| formula | system | functional | remark | result |
|---|---|---|---|---|
| Pd_i in amorphous Mo2C | seeded in the largest open-volume sites and relaxed, site-averaged | r2SCAN | this method missed its lab check; a learned potential made the glass; other atoms move most in some hops; some hops don't start from their lowest state; single hops understate the barrier to diffusion | barrier of the easiest single hop 1.78 eV; solution energy at the easiest hop's saddle (against bulk Pd) 3.23 eV |
| Be_i in amorphous TiB2 | seeded in the largest open-volume sites and relaxed, site-averaged | r2SCAN | this method missed its lab check; a learned potential made the glass; the glass settled further at some sites; other atoms move most in some hops; single hops understate the barrier to diffusion | barrier of the easiest single hop 0.85 eV; solution energy at the easiest hop's saddle (against bulk Be) 0.84 eV |
| Zr_i in amorphous Ir45Ta55 | seeded in the largest open-volume sites and relaxed, site-averaged | r2SCAN | this method missed its lab check; a learned potential made the glass; single hops understate the barrier to diffusion | barrier of the easiest single hop 1.54 eV |